Calculated properties

RPBE run on single Ga atom adsorbed on Fe(100) finished: nearest-neighbour distance to Fe at the saddle point for the most facile hop = 2.43 Å, height h at the TS of the most favorable hop, above the top atom of the clean surface = 1.64 Å, Bader charge at the saddle point of the lowest-barrier hop = 0.02 e, adatom spin moment magnitude (Hirshfeld) at the lowest-barrier hopping saddle point = 0.10 μB